Calculated properties

| Compound | Case | Theory | Remark | Result |
|---|---|---|---|---|
| O vacancy near the interface of a-Al<sub>2</sub>O<sub>3</sub> on ML MoS<sub>2</sub> | 1.5 Å into the amorphous Al2O3 from interface 1, total charge +2, reaction: H in the O vacancy + H on a nearby anion → the vacancy + H2 | HSE06+D3(BJ) | one path at one site in one model; may include a change elsewhere in the stack; not checked against measurements | forward activation energy 1.52 eV |
| an O vacancy near the interface of HfO2/SiO2 on Si0.75Ge0.25(001) strained to Si | 0.3 Å into the Si0.75Ge0.25 from interface 1, the upper (001) face of Si0.75Ge0.25 against SiO2, total charge 0, reaction: Si-Si + H2S → Si-SH + H-Si | RPBE | one path at one site in one model; an end point may not be fully relaxed; not checked against measurements | initial-state energy on the reaction path, measured from the bare neutral site and isolated H<sub>2</sub>S -0.22 eV |
| alpha-As<sub>2</sub>Se<sub>3</sub> | I<sub>Se</sub>, site 4e (2 × As, mean bond length 2.43 Å) | DD-RSH-CAM | - | shortest I–As separation, defect charge +1 2.64 angstrom; I displacement from the ideal lattice site, charge state +1 0.19 angstrom; shortest I–As separation, defect charge 0 2.66 angstrom; I displacement from the ideal lattice site, charge state 0 0.39 angstrom; shortest I–As separation, defect charge -1 2.64 angstrom; I displacement from the ideal lattice site, charge state -1 0.46 angstrom |
| adsorbate-free Pd(111) | O atom (in C6H5CoO; bonded to C) of the adsorbed product of the step CoCp(CO)2 → Co(C5H5)(CO)* + CO*, adsorbed at an areal density of 0.95/nm² | r2SCAN on r2SCAN+rVV10 geometries | may be in another magnetic state; the product may have lower forms | atoms-in-molecules (AIM) charge on O in the ground state -1.15 e; net Bader charge of the core-ionized oxygen atom, core-hole charge included -0.75 e; increase in the adsorbate's Bader electron population with the core hole (an overestimate of the charge transfer) 0.86 |
| short-circuited Mo(110)/Hf<sub>0.5</sub>Zr<sub>0.5</sub>O<sub>2</sub>(001)/Mo(110) capacitor with a polar Pca2_1 film | 8 cation layers thick, ordered cation sublattice, bcc Mo matched to the film's in-plane cell, single-domain model with abrupt interfaces, polarization taken relative to cubic fluorite, Ta-substituted first electrode plane at the top interface | PBEsol on r2SCAN+rVV10 geometries | not checked against measurements; such voltages were far off in lab checks, mostly with the wrong sign | built-in potential V<sub>bi</sub> (n-type Schottky barrier at the top electrode minus that at the bottom, at D = 0) -0.24 V |
| bare wurtzite ZnO(10-10) | surface Zn atom (bonded to 3 O, and to Cl of the adsorbate; level with the adsorbate-free surface's top heavy atom) beside intact adsorbed MoO2Cl2, coverage 0.75 per nm² | PBEsol ΔSCF on r2SCAN+rVV10 geometries | its lab check passed, but had no case like this; partly dissociated, with a bond stretched by over 18%; its calibration, in a metal, may not carry over; at best metastable, as a reacted form is lower | Zn 2p3/2 binding energy (referenced to the vacuum level of the adsorbate-free surface, calibrated to one measured line) 1026.90 eV |
| bare anatase TiO<sub>2</sub> (001) slab | etch step Cl2(g) → Cl (on 1 O and 1 Ti) + Cl (on 1 Ti), with the surface's Ti-O parted (Cl2 breaking its Cl-Cl bond), 1.28 nm² slab cell | ωB97M-V//r2SCAN+rVV10 | not checked against measurements; a higher saddle may lie on the way; a lower path may exist; the saddle covers only a later part of the step; the saddle covers only part of the step; the surface is metastable, as it has a lower form | transition-state energy relative to the final state, E<sub>TS</sub> − E<sub>FS</sub> 0.64 eV |
| adsorbed Si<sub>2</sub>H<sub>6</sub> on iPr-amd-precovered (1.3 nm⁻²) Ni/Si-terminated NiSi(111) | 1.54 nm² cell, iPr-amd: N,N'-diisopropylacetamidinate | RPBE//rev-vdW-DF2 | the same calculation in rev-vdW-DF2 missed its lab check on clean surfaces; an adsorbed state may be short-lived; the clean surface's cell may differ in width; it binds differently on the clean surface | ΔE<sub>ads</sub> relative to the clean surface (positive = weaker adsorption) -0.12 eV |